First-principles data

Crystal & Symmetry & System & Method & Result \\
\hline
Ba2AgHfS5 & Cmc21 & - & r2SCAN+rVV10 & per-atom electron population of the occupied Ag(4d) states 9.6; occupied Ag 4d band centre relative to E$_{F}$ -3.85 eV; per-atom electron population of the occupied Ba(5p) states 6.0; occupied Ba 5p band centre relative to E$_{F}$ -12.11 eV; per-atom electron population of the occupied Hf(5d) states 2.5; per-atom electron population of the occupied S(3p) states 5.0 \\
BiSn$_{3}$Te$_{6}$ & P2$_{1}$/m, No. 11 & - & r2SCAN+rVV10 & DOS at E$_{F}$ 0.24 per eV per atom \\
zirconium molybdenum phosphate & Pbcn, No. 60 & - & HSE06 hybrid DFT & theoretical band gap 4.72 eV \\
C$_{12}$H$_{8}$S$_{4}$ & P$\bar{1}$, No. 2 & - & r2SCAN+rVV10 & electron effective mass at 6° from the c axis 0.49 m_0; m$_{e}$* (15° from a*) 6.7 m_0; conduction-band effective mass 20° off the ac-plane normal 20 m_0 \\
Sc$_{3}$NiRh$_{2}$Sn$_{3}$ & P$\bar{6}$2m, No. 189 & - & r2SCAN meta-GGA & Ni quadrupolar coupling magnitude 19.6 MHz; Ni NQR frequency ν$_{NQR}$ (highest line) 9.81 MHz; electric field gradient V$_{zz}$ at Rh 14.2 ×10²¹ V/m²; EFG asymmetry (Rh) 0.00; electric field gradient V$_{zz}$ at Sn 13.1 ×10²¹ V/m²; EFG asymmetry (Sn) 0.85 \\
FeB2 & Pmmn & - & r2SCAN meta-GGA & average partial charge on iron by Bader partitioning 0.41 e; average partial charge on boron by Bader partitioning -0.21 e \\
L21 ErCu₂In & - & - & r2SCAN meta-GGA & reflectance at 450 nm 41 %; reflectance at 550 nm 53 %; reflectance at 633 nm 49 %; reflectance at 650 nm 50 % \\
Nb$_{2}$Ir$_{2}$In & P4/mbm, No. 127 & 193Ir Mössbauer spectrum & r2SCAN meta-GGA & Ir isomer shift δ (vs. Ir metal) 1.42 mm/s \\
Sc2HfNi4Ge4 & Immm & - & r2SCAN meta-GGA & K$_{0}$ 150 GPa \\
Ca$_{2}$MgAg$_{4}$Ga$_{3}$ & P$\bar{4}$m2, No. 115 & - & r2SCAN meta-GGA & electric field gradient V$_{zz}$ at Ca 1.09 ×10²¹ V/m²; EFG asymmetry (Ca) 0.43; Ca quadrupolar coupling magnitude 1.08 MHz; Ca NQR frequency ν$_{NQR}$ (highest line) 0.227 MHz; electric field gradient V$_{zz}$ at Mg 0.03 ×10²¹ V/m² \\
Sr$_{3}$In$_{2}$As$_{4}$ & C2/c, No. 15 & - & r2SCAN+rVV10 & formation energy -1.04 eV atom⁻¹ \\
cesium dodecachloro-closo-dodecaborate & R$\bar{3}$, No. 148 & - & r2SCAN meta-GGA & electron density-of-states effective mass 1.0 m_0; effective density of states for electrons at room temperature 2.6e+19 cm⁻³; energy difference between the first and second conduction bands 0.36 eV; hole mass 49 m_0; effective hole mass for density of states calculations 11 m_0; effective density of states at the valence band edge at room temperature 9.3e+20 cm⁻³ \\
TlAuUS$_{3}$ & Cmcm, No. 63 & - & r2SCAN+rVV10 & electron effective mass along the a axis 2.7 m_0; electron m* (∥ c) 3.1 m_0; electron effective mass along b 7.6 m_0 \\
La$_{2}$RuOsP$_{2}$O$_{2}$ & P$\bar{4}$m2, No. 115 & - & r2SCAN meta-GGA & DOS at E$_{F}$ 0.20 per eV per atom \\
Zr$_{2}$Zn$_{3}$Ga$_{3}$ & Pmmm, No. 47 & - & r2SCAN meta-GGA & ε$_{2}$^inter(3 eV) 23; ε$_{2}$^inter(5 eV) 12 \\
Li$_{2}$PaRuO$_{6}$ & R$\bar{3}$, No. 148 & - & r2SCAN meta-GGA & ab-plane effective electron mass 2.0 m_0; electron m* (∥ c) 2.3 m_0 \\